Simulation summary

Q: What does PBEsol+DMFT give for Mn substituting for In in CuInTe2 (I-42d) (25% Mn)?
A: The largest lasting moment of a d shell in the paramagnet is 4.744 μB and the largest instantaneous moment of a d shell is 4.774 μB.

Task: estimate the PBEsol+DMFT result for Hf substituting for V (12-fold site) in V5Se4 (I4/m) (1 in 15).
Answer: largest lasting moment of a d shell in the paramagnet 0.363 μB and largest instantaneous moment of a d shell 1.907 μB